RPBE ΔSCF on r²SCAN+rVV10 geometries run on clean NiSi(010) surface (indexed in Pnma with b as the shortest axis), surface Ni atom (bonded to 4 Si, and to N of the adsorbate; 0.3 Å above the adsorbate-free surface's top heavy atom) beside intact adsorbed N2, θ = 0.89 nm⁻² (remark: its lab check passed, but had no case like this; the thin slab distorts; the surface is metastable, as it has a lower form) finished: Ni 2p3/2 CLS relative to the substrate component = -0.49 eV